Computed values

monoclinic Ga$_{2}$Se$_{5}$ [C2/m] was studied in HSE06, where its p-type Fermi surface complexity factor calculated with the HSE06 hybrid functional equals 5.3, its m$_{h}$* in the lightest direction (HSE06) equals 0.22 m0, its m$_{h}$* in the heaviest direction (HSE06) equals 4.36 m0, its smallest HSE06 direct gap between the top two valence bands near the band edge equals 0.43 eV, its assured N$_{v}$*K* for holes (HSE06) equals 5.3 and its assured hole density-of-states effective mass (HSE06) equals 1.49 m0.

Within HSE06, cubic S$_{2}$Sn [Fd$\bar{3}$m] is found to have a p-type Fermi surface complexity factor calculated with the HSE06 hybrid functional of 23.5, a m$_{h}$* in the lightest direction (HSE06) of 0.82 m0, a m$_{h}$* in the heaviest direction (HSE06) of 0.82 m0, a smallest HSE06 direct gap between the top two valence bands near the band edge of 0.08 eV, an assured N$_{v}$*K* for holes (HSE06) of 23.5 and an assured hole density-of-states effective mass (HSE06) of 6.74 m0.